First-principles data

LaCeH2Se2 (space group P-6m2, no. 187) was studied in DFT-r2SCAN, where its mean Bader basin volume (La) equals 20.4 Å³, its mean Bader basin volume (Ce) equals 19.8 Å³, its mean Bader basin volume (H) equals 8.3 Å³ and its mean Bader basin volume (Se) equals 29.9 Å³.
Within r²SCAN+rVV10, BaPdP (space group P2_1/c, no. 14) is found to have a mean Bader basin volume (Ba) of 27.4 Å³, a mean Bader basin volume (Pd) of 22.2 Å³ and a mean Bader basin volume (P) of 25.0 Å³.